CaMgSi2O6 in the amorphous state, reaction Ca-O + HF → Ca-F + H-O of one molecule with one Ca-O bond, at a representative 2.43 Å Ca–O bond, with the attacked Ca coordinated by 7 O, and the leaving O by 1 Si and 3 Ca at 105°, 110° and 117° to that bond by transition-state theory on r²SCAN+rVV10 (remark: not checked against measurements; a learned potential made the glass; other bonds change too; no tunnelling or back reaction) → log10 of the attempt frequency in s⁻¹ at 25 °C, including the zero-point energy factor 12.7, log10 of the attempt frequency in s⁻¹ at 400 °C, including the zero-point energy factor 13.1, log10 of the attempt frequency in s⁻¹ at 900 °C, including the zero-point energy factor 13.3
interstitial-type H defect near the boundary of non-crystalline La2O3 on non-crystalline SiO2, at a depth of 1.6 Å in amorphous La2O3 from interface 2, bonded to 1 La + 1 O for q = +1 and to 4 La for q = -1 by DFT-HSE06 (remark: one site in one model; includes a wider rearrangement of the stack; the H stays a proton, with its electrons on the stack's own atoms; not converged with the cell's size; its depth differs with its charge; this method missed its lab check) → effective correlation energy U_eff at charge state 0 -1.94 eV